DFT results

crystal  system  functional  remark  result
gaseous NbF4(NHMe)  name: tetrafluoro(methylamido)niobium  binary-encounter-Bethe (BEB) theory on Hartree-Fock orbitals with an ωB97M-V threshold  not checked against measurements; Hartree-Fock's electronic state may differ from DFT's  total electron-impact ionization cross section at 12 eV 0.166 Å²; total electron-impact ionization cross section at 15 eV 0.486 Å²; total electron-impact ionization cross section at 20 eV 1.75 Å²; total electron-impact ionization cross section at 30 eV 5.36 Å²; total electron-impact ionization cross section at 50 eV 9.18 Å²; total electron-impact ionization cross section at 70 eV 10.8 Å²
wurtzite AlN  Ru_i center  r²SCAN  the spin is unsure; a lower state may be missing  on-site magnetic moment of Ru in the +3 charge state, integrated over the PAW sphere 0.63 μ_B; on-site magnetic moment of Ru in the +1 charge state, integrated over the PAW sphere 0.74 μ_B; on-site magnetic moment of Ru in the 0 charge state, integrated over the PAW sphere 1.51 μ_B; on-site magnetic moment of Ru in the -1 charge state, integrated over the PAW sphere 0.72 μ_B
free-standing 2H-WS2 monolayer with Mg at the W site  -  rev-vdW-DF2  a lower bound, as the guest's own compounds aren't counted; not checked against measurements  neutral defect formation energy under W-rich conditions, with μ_Mg referenced to hcp Mg 3.24 eV; neutral defect formation energy under S-rich conditions, with μ_Mg referenced to hcp Mg 0.75 eV
aqueous [Co(NH3)3(OH)]⁺  tetrahedral, quartet  B3LYP-D4/C-PCM with no outer waters  -  shortest bond length from Co to ammonia 2.073 Å; longest bond length from Co to ammonia 2.079 Å; length of the Co–O(H) bond 1.911 angstrom